{"compound": "beta-Li3TaO4", "system": "ruthenium incorporated on the tantalum sublattice (Ru_{Ta}), sublattice concentration 1/4", "method": "PBEsol", "substitution energy E_sub [eV]": 7.3}
{"compound": "Mo1 N2 Ti1", "space_group": "No. 194", "system": "tungsten incorporated on the molybdenum sublattice (W_{Mo}), sublattice concentration 1/8", "method": "r2SCAN", "substitution energy E_sub [eV]": 0.1}
{"compound": "Al1 Mg6 Zn1", "space_group": "No. 12", "system": "lithium incorporated on the zinc sublattice (Li_{Zn}), sublattice concentration 1/4", "method": "PBEsol", "substitution energy E_sub [eV]": -0.1}
{"compound": "Heusler LiNi2Ge", "space_group": "No. 225", "system": "cobalt incorporated on the nickel sublattice (Co_{Ni}), sublattice concentration 1/16", "method": "PBEsol", "substitution energy E_sub [eV]": 0.3}
{"compound": "Si2 Ti1", "space_group": "No. 153", "system": "zirconium incorporated on the titanium sublattice (Zr_{Ti}), sublattice concentration 1/9", "method": "PBEsol", "substitution energy E_sub [eV]": 0.3}
{"compound": "Cs2 Ir1 K1 O6", "space_group": "No. 225", "system": "fluorine incorporated on the oxygen sublattice (F_{O}), sublattice concentration 1/24", "method": "PBEsol", "remark": "doubtful", "substitution energy E_sub [eV]": -2.9}
{"compound": "Ba5 Co5 O14", "space_group": "No. 164", "system": "hafnium incorporated on the barium sublattice (Hf_{Ba}) (6-fold site), sublattice concentration 1/5", "method": "r2SCAN+rVV10", "substitution energy E_sub [eV]": -2.4}
{"compound": "As2 Hf1 Ni2", "space_group": "No. 164", "system": "platinum incorporated on the nickel sublattice (Pt_{Ni}), sublattice concentration 1/12", "method": "PBEsol", "substitution energy E_sub [eV]": 0.3}
{"compound": "tellurobismuthite (Bi2Te3)", "system": "scandium incorporated on the bismuth sublattice (Sc_{Bi}), sublattice concentration 1/14", "method": "PET-OMat-S (machine-learned potential)", "remark": "doubtful: it includes the strain energy of another functional's geometry", "substitution energy E_sub [eV]": -2.4}
{"compound": "Cu2HgSnSSe3", "space_group": "Cm", "system": "Ga substituting for Sn, 1 in 4", "method": "r2SCAN+D3(BJ)-ATM", "substitution energy E_sub [eV]": -0.6}
{"compound": "Ni6Cu3Sn2Sb", "space_group": "P-3m1", "system": "Li substituting for Ni (next to 4 Cu, 1 Sb and 3 Sn), 1 in 24", "method": "SevenNet-l3i5 (machine-learned potential)", "substitution energy E_sub [eV]": -0.5}
{"compound": "Se1 Te1 Zn2", "space_group": "No. 8", "system": "sulfur incorporated on the tellurium sublattice (S_{Te}) (site 2 of 3), sublattice concentration 1/9", "method": "r2SCAN", "substitution energy E_sub [eV]": -0.7}